Simulation summary

At the SevenNet-l3i5 (machine-learned potential) level, Bi substituting for Sr in rock-salt SrO (Fm-3m) (1 in 16) shows a substitution energy E_sub of 4.23 eV.
At the r2SCAN+rVV10 level, a neutral vacancy on the aluminum sublattice (V_Al) (15-fold site) in iron aluminum boride (Fe5Al3B2) (P4/mbm, #127) (40-site supercell, all Δμ = 0 relative to the elemental phases) shows a defect formation enthalpy ΔHf of 2.33 eV.